Computed values

crystal	symmetry	system	theory	remark	result
Pb2ZrTiO6 (PZT 50/50)	R3m, no. 160	point defect Al(Zr)	DD-RSH-CAM	a further charge may be stable; this method missed its lab check	highest stable charge 2 e; lowest stable charge -1 e
gaseous CuCl(PH3)	-	name: chloro(phosphine)copper	ωB97X-D3(BJ)	-	Cu-Cl distance 2.099 Å; Cu-P distance 2.168 Å; Cl-Cu-P angle 180 degrees
hydroxylated α-Al2O3(0001), with 15.3 bridging OH per nm²	-	Zn atom (bonded to 2 C, and to O of the surface) of intact adsorbed ZnMe2, coverage 0.73 per nm²	HSE06 ΔSCF on r2SCAN+rVV10 geometries	its lab check passed, but had no case like this; its calibration, in a metal, may not carry over	core-level Zn 2p3/2 binding energy (from the vacuum level of the adsorbate-free surface, calibrated to one measured line) 1026.24 eV
SrZnSb2	Pnma, no. 62	r2SCAN structure, axes b < c < a	HSE06	without dispersion, so weakly bound layers or chains may lie too far apart; its Fermi surface is small, so slight doping could change this greatly	ballistic conductance per area (across the (111) plane) 0.0187 ×10¹⁵ S/m²
β-Si3N4(0001) with 6.0 OH and 6.0 NH per nm², carrying the product of O-H* + MoO2(acac)2 → O-MoO2(acac)* + Hacac	-	H2 adsorbed, 1.50 nm² cell	transition-state theory on rev-vdW-DF2//r2SCAN+rVV10	not checked against measurements; the slab has a lower form	log10 of the rate constant of molecular desorption in s⁻¹ (150 °C) 12.7; log10 of the rate constant of molecular desorption in s⁻¹ (250 °C) 12.6; log10 of the rate constant of molecular desorption in s⁻¹ (350 °C) 12.5; log10 of the rate constant of molecular desorption in s⁻¹ (450 °C) 12.4
gaseous Rh(hfac)(CO)	-	name: carbonyl(hexafluoroacetylacetonato)rhodium	ωB97M-V//ωB97X-D3(BJ)	-	change in the cation's energy on relaxing from the neutral's geometry -0.24 eV; change in the anion's energy on relaxing from the neutral's geometry -0.44 eV
SiFCl + I⁺ + 2e⁻ channel in the electron ionization of gas-phase SiFClI	-	-	PBE0-D3(BJ)//ωB97X-D3(BJ)	not checked against measurements	thermochemical threshold energy at 0 K 11.88 eV
dissociative electron capture by gaseous WO2H2 to give W(O)H2 + O⁻	-	-	r2SCAN-D4//ωB97X-D3(BJ)	not checked against measurements	thermochemical threshold energy at 0 K 6.20 eV
electron-induced dipolar dissociation of gaseous InI3 into I⁻ and InI2⁺	-	-	CCSD(T)//ωB97X-D3(BJ)	not checked against measurements	thermochemical threshold energy at 0 K 6.96 eV
gaseous ReH	-	name: rhenium monohydride	r2SCAN-D4//ωB97X-D3(BJ)	not checked against measurements; includes a large, rough spin-orbit shift	anion vertical detachment energy 0.73 eV
amorphous SiO2 with 4.1 OH per nm²	-	band of the O-H stretch of hydrogen-bonded OH bonded to Si (the higher in wavenumber of 2 such; 2 modes per cell), 1.5 nm² cell	r2SCAN+rVV10	such values missed their lab check in r2SCAN+rVV10; one small patch, and a learned potential made the glass	harmonic wavenumber (intensity-weighted mean) 3611 cm-1; harmonic wavenumber with D in place of H 2631 cm-1
gaseous SbF2Cl	-	name: chlorodifluoroantimony	ωB97X-D3(BJ)	-	harmonic wavenumber (mode 1 of 6 in ascending order) 161 cm-1; harmonic wavenumber (mode 2 of 6 in ascending order) 185 cm-1; harmonic wavenumber (mode 3 of 6 in ascending order) 226 cm-1; harmonic wavenumber (mode 4 of 6 in ascending order) 398 cm-1; harmonic wavenumber (mode 5 of 6 in ascending order) 640 cm-1; harmonic wavenumber (mode 6 of 6 in ascending order) 658 cm-1